DFT results

compound; symmetry; case; method; work function [eV]
Cs2TlRuF6; Fm-3m; (110) surface, 9.8 Å film; DFT-PBEsol; 3.7